Calculations on rhombohedral Tl₃SbSe₃ (R3m) with DD-RSH-CAM with spin-orbit coupling yield a theoretical DD-RSH-CAM minimum direct gap minus fundamental gap of 0.06 eV.

With DD-RSH-CAM with spin-orbit coupling, we obtain for monoclinic Tl₃BiCl₆ (P2₁/c) a theoretical DD-RSH-CAM minimum direct gap minus fundamental gap of 0.00 eV.

Calculations on trigonal Na₂SrSe₂ (P3̄m1) with DD-RSH-CAM with spin-orbit coupling yield a theoretical DD-RSH-CAM minimum direct gap minus fundamental gap of 0.00 eV.

With DD-RSH-CAM with spin-orbit coupling, we obtain for monoclinic CsAg₃Se₂ (C2/m) a theoretical DD-RSH-CAM minimum direct gap minus fundamental gap of 0.00 eV.

Calculations on S2O7I3Cl3 (P1) with DD-RSH-CAM with spin-orbit coupling yield a theoretical DD-RSH-CAM minimum direct gap minus fundamental gap of 0.07 eV.

Calculations on rhombohedral Tl₃SbS₃ (R3m) with DD-RSH-CAM with spin-orbit coupling yield a theoretical DD-RSH-CAM minimum direct gap minus fundamental gap of 0.25 eV.

Calculations on trigonal Li₂TeI₆ (P3̄1m) with DD-RSH-CAM with spin-orbit coupling yield a theoretical DD-RSH-CAM minimum direct gap minus fundamental gap of 0.00 eV.

With DD-RSH-CAM with spin-orbit coupling, we obtain for chalcopyrite CuAlSe2 (I-42d) a theoretical DD-RSH-CAM minimum direct gap minus fundamental gap of 0.00 eV.

With DD-RSH-CAM with spin-orbit coupling, we obtain for rhombohedral Ba₂NBr (R3̄m) a theoretical DD-RSH-CAM minimum direct gap minus fundamental gap of 0.00 eV.

With DD-RSH-CAM, we obtain for monoclinic scandium sesquichloride (C2/m) a theoretical DD-RSH-CAM minimum direct gap minus fundamental gap of 0.05 eV.

Calculations on elpasolite Na₂LiAlH₆ with DD-RSH-CAM yield a theoretical DD-RSH-CAM minimum direct gap minus fundamental gap of 0.08 eV.

With DD-RSH-CAM with spin-orbit coupling, we obtain for monoclinic Ba₃P₁₄ (C2) a theoretical DD-RSH-CAM minimum direct gap minus fundamental gap of 0.19 eV.

Calculations on orthorhombic KLuP₂S₆ (Fdd2) with DD-RSH-CAM with spin-orbit coupling yield a theoretical DD-RSH-CAM minimum direct gap minus fundamental gap of 0.01 eV.

Calculations on hexagonal Ca₂PbCl₆ (P6̄2m) with DD-RSH-CAM with spin-orbit coupling yield a theoretical DD-RSH-CAM minimum direct gap minus fundamental gap of 0.51 eV.

Calculations on tetragonal K₂MgH₄ (I4/mmm) with DD-RSH-CAM yield a theoretical DD-RSH-CAM minimum direct gap minus fundamental gap of 0.40 eV.

With DD-RSH-CAM with spin-orbit coupling, we obtain for tetragonal RbTlSe₂ (I4/mcm) a theoretical DD-RSH-CAM minimum direct gap minus fundamental gap of 0.04 eV.

Calculations on rhombohedral NaBC (R3m) with DD-RSH-CAM yield a theoretical DD-RSH-CAM minimum direct gap minus fundamental gap of 0.35 eV.

With DD-RSH-CAM with spin-orbit coupling, we obtain for rhombohedral RbBiSe₂ (R3̄m) a theoretical DD-RSH-CAM minimum direct gap minus fundamental gap of 0.36 eV.

Calculations on orthorhombic BiAlSe₃ (Ama2) with DD-RSH-CAM with spin-orbit coupling yield a theoretical DD-RSH-CAM minimum direct gap minus fundamental gap of 0.29 eV.

With DD-RSH-CAM with spin-orbit coupling, we obtain for CsSr2Br5 (I4/mcm) a theoretical DD-RSH-CAM minimum direct gap minus fundamental gap of 0.00 eV.

Calculations on defect chalcopyrite mercury gallium telluride (I4̄) with DD-RSH-CAM with spin-orbit coupling yield a theoretical DD-RSH-CAM minimum direct gap minus fundamental gap of 0.00 eV.

With DD-RSH-CAM with spin-orbit coupling, we obtain for ZnAlPS (R3) a theoretical DD-RSH-CAM minimum direct gap minus fundamental gap of 0.32 eV.

With DD-RSH-CAM with spin-orbit coupling, we obtain for triclinic Rb₂SbBrCl₄ (P1) a theoretical DD-RSH-CAM minimum direct gap minus fundamental gap of 0.27 eV.

With DD-RSH-CAM with spin-orbit coupling, we obtain for tetragonal potassium tetraoxorhenate(VII) (I4₁/a) a theoretical DD-RSH-CAM minimum direct gap minus fundamental gap of 0.00 eV.